First-principles data

the gas-phase ligand exchange ZrHCl3 + BH3 → ZrH2Cl2 + BH2Cl / ωB97M-V//ωB97X-D3(BJ) (remark: not checked against measurements) / ΔH_r(T = 298 K): 109.4 kJ/mol / Gibbs free energy change for the reaction at 100 °C and 1 bar: 102.2 kJ/mol / Gibbs free energy change for the reaction at 200 °C and 1 bar: 100.0 kJ/mol / Gibbs free energy change for the reaction at 300 °C and 1 bar: 97.7 kJ/mol / Gibbs free energy change for the reaction at 400 °C and 1 bar: 95.3 kJ/mol
amorphous indium-gallium oxide (1:1 In:Ga), O atom (bonded to 1 In and 2 Ga; 3.84 Å from the defect) at interstitial H (charge -1; as a hydroxyl; nearest metals Ga at 2.4 Å, Ga at 2.6 Å, Ga at 2.6 Å, In at 2.7 Å and In at 3.4 Å) / r2SCAN meta-GGA (remark: such values missed their lab check; a learned potential made the glass; metals trap two of the electrons, and in HSE06 such forms are almost never as stable as charge +1) / NQCC C_Q for ¹⁷O: 4.91 MHz / electric field gradient asymmetry parameter: 0.43
gaseous Zn(SiCl3)Cl, name: chloro(trichlorosilyl)zinc / binary-encounter-Bethe (BEB) theory on G0W0 levels//ωB97X-D3(BJ) (remark: not checked against measurements) / electron energy at which the ionization cross section peaks: 71 eV
Ga1 Sb1, gallium on the antimony site (Ga(Sb)), energetically preferred configuration in each charge state / HSE06 hybrid DFT (remark: not checked against measurements) / isotropic elastic dipole in charge state -2 with the Fermi level at the VBM (positive for lattice expansion): -2.4 eV
bare Ag(111), ordered monolayer of the alkyne C10H18 (R-C≡CH → RCC* + ½ H2, R = octyl), 4.63 molecules per nm², 1 per cell / BEEF-vdW on rev-vdW-DF2 geometries (remark: this kind of calculation missed its lab check; such changes were mostly too negative) / change in work function after coating (Δφ): -1.41 eV
amorphous gallium-zinc oxide (2:1 Ga:Zn), O atom (bonded to 3 Ga; 3.22 Å from the defect) at an O vacancy (charge 0; the missing O was bonded to 2 Ga and 2 Zn; nearest metals Zn at 1.6 Å, Zn at 1.6 Å, Ga at 1.9 Å, Ga at 2.5 Å and Ga at 3.5 Å) / r2SCAN meta-GGA (remark: not checked against measurements; a learned potential made the glass; with the core hole its sign may differ) / O 1s binding energy shift in the initial-state approximation, relative to the O mean in the pristine film: 0.31 eV / initial-state O 1s core-level binding energy shift relative to the same atom in the defect-free structure: 0.15 eV
reaction SiH3CH3* → SiH2CH3* + H* on Si-terminated IrSi(011) (axes b < a < c) precovered with 4.4 PF3 per nm², cell cross-section 1.57 nm^2 / r²SCAN+rVV10//rev-vdW-DF2 (remark: the same calculation in rev-vdW-DF2 missed its lab check on clean surfaces' barriers) / reaction barrier measured from the adsorbed reactant: 0.06 eV / activation barrier for the back reaction starting from separately adsorbed products: 1.05 eV
HfSiO4 (I41/amd), Co on Hf's site, in its lowest form at each charge / HSE06 hybrid DFT (remark: not checked against measurements) / acceptor ionization energy (-/0): 0.89 eV / pressure coefficient of ε(0/-1) − E_V: -1 meV/GPa / d[E_C − ε(0/-1)]/dP: 25 meV/GPa